Simulation summary

Crystal; Space group; Case; Method; Remark; Extrinsic diffusion activation energy (fixed vacancy concentration) [eV]
cubic Ni3 Si1; Pm3̄m; vacancy-mediated migration of iron, substitutional on the Ni site, paired with V_Ni; DFT (r2SCAN); "this method missed its lab check; an upper bound"; 1.09
cubic N1 Zr1; Fm3̄m; vacancy-mediated migration of iron, substitutional on the N site, paired with V_N; DFT (r2SCAN); this method missed its lab check; 2.79
hexagonal Nb1 Si2; P6₂22; vacancy-mediated migration of lithium, substitutional on the Si site, paired with V_Si; optB86b-vdW on r2SCAN geometries; the same calculation in r2SCAN missed its lab check; 0.66
hexagonal Al1 C1 Ta2; P6₃/mmc; vacancy-mediated migration of magnesium, substitutional on the Al site, paired with V_Al; DFT (r2SCAN); this method missed its lab check; 0.94
NbC; Fm-3m; Ca migration by the vacancy mechanism, on Nb's site, paired with a vacancy of Nb; PBEsol on r2SCAN geometries; "the same calculation in r2SCAN missed its lab check; the ideal crystal is unstable in this method"; 5.37
VN; P-6m2; Ta migration by the vacancy mechanism, on V's site, paired with a vacancy of V; RPBE on r2SCAN geometries; the same calculation in r2SCAN missed its lab check; 2.47
cubic Al1 Ir1; Pm3̄m; vacancy-mediated migration of platinum, substitutional on the Al site, paired with V_Al; PBEsol on r2SCAN geometries; "the same calculation in r2SCAN missed its lab check; may not be converged with the cell's size; an upper bound"; 2.84
hexagonal C1 W1; P6̄m2; vacancy-mediated migration of germanium, substitutional on the W site, paired with V_W; RPBE on r2SCAN geometries; the same calculation in r2SCAN missed its lab check; 2.61
orthorhombic Rh1 Si1; Pnma; vacancy-mediated migration of palladium, at a Si lattice site with a paired Si vacancy, cell axes ordered b < a < c; RPBE on r2SCAN geometries; the same calculation in r2SCAN missed its lab check; 0.19
Ti3SiC2; P63/mmc; Ga migration by the vacancy mechanism, on Si's site, paired with a vacancy of Si; optB86b-vdW on r2SCAN geometries; the same calculation in r2SCAN missed its lab check; 0.90
TiSi; Pnma; Zn migration by the vacancy mechanism, on Si's site, paired with a vacancy of Si, axes b < c < a; RPBE on r2SCAN geometries; the same calculation in r2SCAN missed its lab check; 2.78
tetragonal Si2 W1; I4/mmm; vacancy-mediated migration of gallium, substitutional on the Si site, paired with V_Si; RPBE on r2SCAN geometries; "the same calculation in r2SCAN missed its lab check; may not be converged with the cell's size"; 0.77
RuSi; Pm-3m; Pt migration by the vacancy mechanism, on Ru's site, paired with a vacancy of Ru; RPBE on r2SCAN geometries; "the same calculation in r2SCAN missed its lab check; may not be converged with the cell's size; an upper bound"; 3.29
Pd2Si; P-62m; Ge migration by the vacancy mechanism, on Pd's site, paired with a vacancy of Pd; DFT (r2SCAN); this method missed its lab check; 0.53